According to r2SCAN, Ru-site V in amorphous Ru50Zr50 (mean value over the sites sampled) (remark: not checked against measurements; a learned potential made the glass; some hops end in hardly any well; sites were chosen for an easy hop of the host's atom) has a vacancy exchange barrier with a neighboring Ru vacancy of 1.13 eV.